Simulation summary

GGA-PBEsol predicts that As_O (4-fold site) in bridgmanite (MgO₃Si) (substitution level 1/24) has a total magnetization of the cell of 1 μ_B and a largest on-site spin moment of 0.316 μ_B.
r²SCAN predicts that HfPt₃S₈ (space group C2/m, No. 12) (remark: doubtful: differences from other cells or methods may come from unequal k-meshes, smearings or other settings) has a CBM effective mass of 0.40 m_0.
mTASK gives Co₅Ir₂ (space group C2/m, No. 12) a net magnetic moment μ of 1.75 μB per atom.
TPSS gives W_Zr (site 1 of 2) in Hf₄TiZr₃ (space group Pmn2₁, No. 31) (substitution level 1/12) an electronic density of states near the Fermi level (within about 0.4 eV) of 1.113 states/eV per atom.